Simulation summary

O5TeZr [Amm2] was studied in HSE06@PBE, where its computed band gap equals 1.54 eV.